First-principles data

Lu3Y2Ge3 in Cmcm | DFT (r2SCAN) | spin polarisation of the current, negative for the minority spin 0.0 % | lowest plasma frequency of any direction 1.70 eV | highest plasma frequency of any direction 2.09 eV | resistivity times mean free path 39.7 10⁻¹⁶ Ω m² | resistivity times mean free path, along the best axis 30.5 10⁻¹⁶ Ω m² | resistivity times mean free path, along the worst axis 51.6 10⁻¹⁶ Ω m²
palladium monotelluride in R-3m | r2SCAN+rVV10 | spin polarisation of the current, negative for the minority spin 0.0 % | root-mean-square Fermi velocity 6.75 10⁵ m/s | lowest plasma frequency of any direction 4.55 eV | resistivity times mean free path 12.0 10⁻¹⁶ Ω m² | resistivity times mean free path, along the best axis 11.0 10⁻¹⁶ Ω m² | resistivity times mean free path, along the worst axis 14.8 10⁻¹⁶ Ω m²
ScAlC in Cmcm | DFT (r2SCAN) | spin polarisation of the current, negative for the minority spin 0.0 %
TaNb2O3 in P-62m | DFT (r2SCAN) | spin polarisation of the current, negative for the minority spin 0.0 % | lowest plasma frequency of any direction 4.90 eV | highest plasma frequency of any direction 5.18 eV | resistivity times mean free path 7.9 10⁻¹⁶ Ω m² | resistivity times mean free path, along the best axis 7.8 10⁻¹⁶ Ω m² | resistivity times mean free path, along the worst axis 8.0 10⁻¹⁶ Ω m²
NaScI3 in P-6c2 | r2SCAN+rVV10 | spin polarisation of the current, negative for the minority spin 0.0 % | root-mean-square Fermi velocity 3.04 10⁵ m/s | lowest plasma frequency of any direction 0.78 eV | resistivity times mean free path 55.3 10⁻¹⁶ Ω m² | resistivity times mean free path, along the best axis 26.1 10⁻¹⁶ Ω m² | resistivity times mean free path, along the worst axis 125.5 10⁻¹⁶ Ω m²
HfNiAs in Pnma | DFT-PBE | spin polarisation of the current, negative for the minority spin 0.0 % | ratio of the highest to the middle plasma frequency 1.3
BaNiPH in P4/mmm | DFT (r2SCAN) | spin polarisation of the current, negative for the minority spin 0.0 % | lowest plasma frequency of any direction 0.09 eV | highest plasma frequency of any direction 4.38 eV | resistivity times mean free path 18.5 10⁻¹⁶ Ω m² | resistivity times mean free path, along the best axis 12.3 10⁻¹⁶ Ω m² | root-mean-square Fermi velocity 4.24 10⁵ m/s
CsRuPt3P2 in I4/mmm | DFT (r2SCAN) | spin polarisation of the current, negative for the minority spin 0.0 % | lowest plasma frequency of any direction 0.63 eV | highest plasma frequency of any direction 3.68 eV | resistivity times mean free path 22.3 10⁻¹⁶ Ω m² | resistivity times mean free path, along the best axis 15.2 10⁻¹⁶ Ω m² | resistivity times mean free path, along the worst axis 293.1 10⁻¹⁶ Ω m²
Y5InGe2 in Cmcm | DFT (r2SCAN) | spin polarisation of the current, negative for the minority spin 0.0 % | lowest plasma frequency of any direction 0.86 eV | highest plasma frequency of any direction 1.03 eV | resistivity times mean free path 87.3 10⁻¹⁶ Ω m² | resistivity times mean free path, along the best axis 83.7 10⁻¹⁶ Ω m² | resistivity times mean free path, along the worst axis 93.5 10⁻¹⁶ Ω m²
HfTaPb5Te in Pmmn | r2SCAN+rVV10 | spin polarisation of the current, negative for the minority spin 0.0 % | root-mean-square Fermi velocity 7.43 10⁵ m/s | lowest plasma frequency of any direction 1.22 eV | resistivity times mean free path 17.8 10⁻¹⁶ Ω m² | resistivity times mean free path, along the best axis 12.1 10⁻¹⁶ Ω m² | resistivity times mean free path, along the worst axis 213.0 10⁻¹⁶ Ω m²
LaNi2Sn2 in P4/nmm | DFT (r2SCAN) | spin polarisation of the current, negative for the minority spin 0.0 % | lowest plasma frequency of any direction 3.75 eV | highest plasma frequency of any direction 4.57 eV | resistivity times mean free path 13.3 10⁻¹⁶ Ω m² | resistivity times mean free path, along the best axis 11.7 10⁻¹⁶ Ω m² | resistivity times mean free path, along the worst axis 18.6 10⁻¹⁶ Ω m²
CaCuO3 in Pm-3m | DFT (r2SCAN) | spin polarisation of the current, negative for the minority spin -6 % | lowest plasma frequency of any direction 5.01 eV | highest plasma frequency of any direction 5.01 eV | resistivity times mean free path 10.3 10⁻¹⁶ Ω m² | resistivity times mean free path, along the best axis 10.3 10⁻¹⁶ Ω m² | resistivity times mean free path, along the worst axis 10.3 10⁻¹⁶ Ω m²
PrPtAs in P63/mmc | r2SCAN+rVV10 | spin polarisation of the current, negative for the minority spin 0.0 % | root-mean-square Fermi velocity 4.14 10⁵ m/s | lowest plasma frequency of any direction 2.10 eV | resistivity times mean free path 39.8 10⁻¹⁶ Ω m² | resistivity times mean free path, along the best axis 38.0 10⁻¹⁶ Ω m² | resistivity times mean free path, along the worst axis 40.8 10⁻¹⁶ Ω m²
MoNiP2 in P63/mmc | DFT (r2SCAN) | spin polarisation of the current, negative for the minority spin 0.0 % | lowest plasma frequency of any direction 3.34 eV | highest plasma frequency of any direction 3.51 eV | resistivity times mean free path 20.8 10⁻¹⁶ Ω m² | resistivity times mean free path, along the best axis 20.1 10⁻¹⁶ Ω m² | resistivity times mean free path, along the worst axis 21.2 10⁻¹⁶ Ω m²
BiNbS2 in P63/mmc | DFT (r2SCAN) | spin polarisation of the current, negative for the minority spin 0.0 %
In2MoS2 in P-3m1 | r2SCAN+rVV10 | spin polarisation of the current, negative for the minority spin 0.0 % | root-mean-square Fermi velocity 10.77 10⁵ m/s | resistivity times mean free path 23.0 10⁻¹⁶ Ω m² | resistivity times mean free path, along the best axis 15.4 10⁻¹⁶ Ω m² | highest plasma frequency of any direction 6.28 eV
Pd2Te2I in P-3m1 | r2SCAN+rVV10 | spin polarisation of the current, negative for the minority spin 0.0 % | root-mean-square Fermi velocity 5.13 10⁵ m/s | lowest plasma frequency of any direction 3.54 eV | resistivity times mean free path 14.7 10⁻¹⁶ Ω m² | resistivity times mean free path, along the best axis 12.9 10⁻¹⁶ Ω m² | resistivity times mean free path, along the worst axis 20.4 10⁻¹⁶ Ω m²
Nb3Ni2Rh4B6 in P1 | DFT (r2SCAN) | spin polarisation of the current, negative for the minority spin 0.0 % | lowest plasma frequency of any direction 1.49 eV | highest plasma frequency of any direction 1.81 eV | resistivity times mean free path 40.9 10⁻¹⁶ Ω m² | resistivity times mean free path, along the best axis 34.9 10⁻¹⁶ Ω m² | resistivity times mean free path, along the worst axis 59.0 10⁻¹⁶ Ω m²
Sr2NbO4 in P4/mmm | r2SCAN+rVV10 | spin polarisation of the current, negative for the minority spin 0.0 % | root-mean-square Fermi velocity 5.89 10⁵ m/s | lowest plasma frequency of any direction 0.31 eV | resistivity times mean free path 29.0 10⁻¹⁶ Ω m² | resistivity times mean free path, along the best axis 19.4 10⁻¹⁶ Ω m² | highest plasma frequency of any direction 3.90 eV
Ba3Ni4P4H2 in I4/mmm | DFT (r2SCAN) | spin polarisation of the current, negative for the minority spin 0.0 % | lowest plasma frequency of any direction 1.13 eV | highest plasma frequency of any direction 3.34 eV | resistivity times mean free path 23.5 10⁻¹⁶ Ω m² | resistivity times mean free path, along the best axis 16.6 10⁻¹⁶ Ω m² | resistivity times mean free path, along the worst axis 132.5 10⁻¹⁶ Ω m²
Cr3AlSi5 in C2 | DFT (r2SCAN) | spin polarisation of the current, negative for the minority spin -100 % | lowest plasma frequency of any direction 1.11 eV | highest plasma frequency of any direction 2.18 eV | resistivity times mean free path 47.1 10⁻¹⁶ Ω m² | resistivity times mean free path, along the best axis 31.2 10⁻¹⁶ Ω m² | resistivity times mean free path, along the worst axis 71.3 10⁻¹⁶ Ω m²
LaCu4PO in P-3 | r2SCAN+rVV10 | spin polarisation of the current, negative for the minority spin 0.0 % | root-mean-square Fermi velocity 3.03 10⁵ m/s | lowest plasma frequency of any direction 1.06 eV | resistivity times mean free path 36.4 10⁻¹⁶ Ω m² | resistivity times mean free path, along the best axis 29.9 10⁻¹⁶ Ω m² | resistivity times mean free path, along the worst axis 64.8 10⁻¹⁶ Ω m²
Ba2Ga2Se in R-3m | r2SCAN+rVV10 | spin polarisation of the current, negative for the minority spin 0.0 % | root-mean-square Fermi velocity 3.81 10⁵ m/s | lowest plasma frequency of any direction 1.22 eV | resistivity times mean free path 53.0 10⁻¹⁶ Ω m² | resistivity times mean free path, along the best axis 42.3 10⁻¹⁶ Ω m² | resistivity times mean free path, along the worst axis 107.3 10⁻¹⁶ Ω m²
hexagonal Ni3Sn | DFT (r2SCAN) | spin polarisation of the current, negative for the minority spin 0.0 % | lowest plasma frequency of any direction 3.37 eV | highest plasma frequency of any direction 5.25 eV | resistivity times mean free path 12.8 10⁻¹⁶ Ω m² | resistivity times mean free path, along the best axis 7.6 10⁻¹⁶ Ω m² | resistivity times mean free path, along the worst axis 19.4 10⁻¹⁶ Ω m²